At the r2SCAN level, AuGa3O6 (P21/c, no. 14) shows a ΔH_f of -1.57 eV atom⁻¹.

At the r2SCAN level, Ca4O3 (Pmmn, no. 59) shows a net magnetic moment μ of 0.00 μB/atom.

According to r²SCAN+U, NiSc2O4 (P4122, no. 91) has a max. atomic moment of 1.66 μB and a ferromagnetic stabilization energy relative to the lowest competing magnetic order of -2 meV per magnetic atom.

According to HSE06, Ti2TcO6 (C2/m, no. 12) has a calculated band-gap energy of 2.54 eV.

At the r2SCAN level, Mg3Ru2In5 (R-3m, no. 166) shows a net magnetic moment μ of 0.00 μB/atom.

According to r2SCAN, ScW2Re2C4 (P-3m1) (along: 0 0 1) has an ideal strength under tension parallel to c of 58.0 GPa and a tensile strain at maximum stress of 13 %.

At the HSE06 level, KMnAs (P4/nmm, no. 129) shows a calculated minimum direct band gap of 1.87 eV.

According to r2SCAN, Co3Rh4Pt (P63/mmc) has a net magnetic moment μ of 1.16 μB/atom.

According to HSE06, Be15Al4O21 (Cm) has a calculated band-gap energy of 8.89 eV.

According to r²SCAN+U, Cu2MnTiO6 (P1, no. 1) has a mass per unit volume of 5.37 g/cm³ and a ΔE vs. competing phases of 47 meV atom⁻¹.

At the r2SCAN level, BaTiO (P-1, no. 2) shows an atomic volume of 25.2 Å^3/atom.

At the DD-r²SCANH with spin-orbit coupling level, V(AsO3)(O2) (Cc, no. 9) shows an offset of the lowest direct gap above the band gap computed with DD-r²SCANH of 0.00 eV.